compound  case  method  remark  result
the gas-phase reaction Ba(Me-amd)2 + H2O → Ba(OH)(Me-amd) + HMe-amd  Me-amd: N,N'-dimethylacetamidinato  PBE0-D3(BJ)  not checked against measurements  reaction entropy at 298 K and 1 bar 41 J/(mol K)
reaction RuF5(g) + SiHCl3(g) → Ru(SiCl3)F4(g) + HF(g)  -  ωB97X-D3(BJ)  a species has a lower, rearranged form  reaction entropy at 298 K and 1 bar -19.0 J/(mol K); zero-point contribution to the reaction enthalpy -2.6 kJ/mol
gas-phase ligand-exchange reaction ZrHCl3 + AlH3 → ZrH2Cl2 + AlH2Cl  -  ωB97X-D3(BJ)  -  reaction entropy at 298 K and 1 bar 17.9 J/(mol K); zero-point contribution to the reaction enthalpy 1.1 kJ/mol
gas-phase ligand-exchange reaction Nb(CH3)F4 + Al(CH3)3 → Nb(CH3)2F3 + Al(CH3)2F  -  ωB97X-D3(BJ)  -  reaction entropy at 298 K and 1 bar 4.2 J/(mol K); zero-point contribution to the reaction enthalpy 1.6 kJ/mol
protolytic elimination of HCl from CoCl2 + CH3OH to form Co(CH3O)Cl in the gas phase  -  ωB97X-D3(BJ)  -  reaction entropy at 298 K and 1 bar 13.9 J/(mol K); zero-point contribution to the reaction enthalpy -11.9 kJ/mol
gas-phase abstraction Ir(acac)3 + OH → Ir(CH3C(O)CHC(CH2)O)(acac)2 + H2O  acac: acetylacetonate  ωB97X-D3(BJ)  -  reaction entropy at 298 K and 1 bar 15.9 J/(mol K); zero-point contribution to the reaction enthalpy -1.4 kJ/mol
protolytic elimination of HCl from ScCl3 + CH3CH2OH to form Sc(CH3CH2O)Cl2 in the gas phase  -  ωB97X-D3(BJ)  -  reaction entropy at 298 K and 1 bar 2.7 J/(mol K); zero-point contribution to the reaction enthalpy -11.0 kJ/mol
gas-phase protolysis Rh(C2H4)2(acac) + HI → Rh(C2H4)2I + Hacac  Hacac: acetylacetone (enol), acac: acetylacetonate  ωB97X-D3(BJ)  -  reaction entropy at 298 K and 1 bar 55.4 J/(mol K); zero-point contribution to the reaction enthalpy 11.1 kJ/mol
the gas-phase oxidative addition Ru(CH2CHCHCH2)(CO)2 + CH3OH → RuH(CH2CHCHCH2)(CH3O)(CO)2  -  ωB97X-D3(BJ)  a species has a lower, rearranged form  reaction entropy at 298 K and 1 bar -169.1 J/(mol K); zero-point contribution to the reaction enthalpy -1.0 kJ/mol
protolytic elimination of HCl from SiCl3OH + H2O to form SiCl2(OH)2 in the gas phase  -  ωB97X-D3(BJ)  -  reaction entropy at 298 K and 1 bar -2.7 J/(mol K); zero-point contribution to the reaction enthalpy -5.3 kJ/mol
ligand-exchange reaction BH(CH3)2 + BH3 → BH2CH3 + BH2CH3 in the gas phase  -  ωB97X-D3(BJ)  -  reaction entropy at 298 K and 1 bar 17.7 J/(mol K); zero-point contribution to the reaction enthalpy 1.9 kJ/mol
gas-phase abstraction by Br from Rh(N,N'-dimethylacetamidinate)(CO)2, giving Rh(CH3NC(CH2)NCH3)(CO)2 + HBr  Me-amd: N,N'-dimethylacetamidinate  ωB97X-D3(BJ)  -  reaction entropy at 298 K and 1 bar 21.6 J/(mol K); zero-point contribution to the reaction enthalpy -19.6 kJ/mol
the gas-phase ligand exchange MoCp2Cl2 + SiH3N(CH3)2 → Mo(N(CH3)2)Cp2Cl + SiH3Cl  -  ωB97X-D3(BJ)  -  reaction entropy at 298 K and 1 bar -34.1 J/(mol K); zero-point contribution to the reaction enthalpy -1.5 kJ/mol
the gas-phase ligand exchange Pt(CH3)2(cod) + Al(C2H5)3 → Pt(C2H5)(CH3)(cod) + Al(C2H5)2(CH3)  cod: 1,5-cyclooctadiene  ωB97X-D3(BJ)  -  reaction entropy at 298 K and 1 bar 9.6 J/(mol K); zero-point contribution to the reaction enthalpy 0.0 kJ/mol
O-atom transfer IrCl3(g) + N2O(g) → IrOCl3(g) + N2(g)  -  ωB97X-D3(BJ)  -  reaction entropy at 298 K and 1 bar -21.3 J/(mol K); zero-point contribution to the reaction enthalpy -6.2 kJ/mol
protolytic elimination of HCl from WO(CH3O)2Cl2 + CH3OH to form WO(CH3O)3Cl in the gas phase  -  ωB97X-D3(BJ)  -  reaction entropy at 298 K and 1 bar -3.6 J/(mol K); zero-point contribution to the reaction enthalpy -10.7 kJ/mol
protolytic elimination of HCl from SnHCl3 + H2 to form SnH2Cl2 in the gas phase  -  ωB97X-D3(BJ)  -  reaction entropy at 298 K and 1 bar 26.8 J/(mol K); zero-point contribution to the reaction enthalpy 6.5 kJ/mol
gas-phase reaction LaCp2(nPr) → LaCp2 + nPr  -  PBE0-D3(BJ)  not checked against measurements  reaction entropy at 298 K and 1 bar 196 J/(mol K)
gas-phase ligand metathesis Sb(N(CH3)2)3 + AlH3 → SbH(N(CH3)2)2 + AlH2(N(CH3)2)  -  ωB97X-D3(BJ)  -  reaction entropy at 298 K and 1 bar 24.4 J/(mol K); zero-point contribution to the reaction enthalpy 7.0 kJ/mol
gas-phase ligand-exchange reaction MoF5 + SiH2I2 → MoF4I + SiH2FI  -  ωB97X-D3(BJ)  -  reaction entropy at 298 K and 1 bar -1.5 J/(mol K); zero-point contribution to the reaction enthalpy 2.4 kJ/mol
gas-phase silylation Ru(C2H5)Cp(CO)2 + SiH2Cl2 → Ru(SiHCl2)Cp(CO)2 + C2H6  -  ωB97X-D3(BJ)  -  reaction entropy at 298 K and 1 bar -25.8 J/(mol K); zero-point contribution to the reaction enthalpy 5.7 kJ/mol
gas-phase ligand exchange TiHCpCl2 + BH3 → TiH2CpCl + BH2Cl  -  ωB97X-D3(BJ)  -  reaction entropy at 298 K and 1 bar 21.0 J/(mol K); zero-point contribution to the reaction enthalpy -2.7 kJ/mol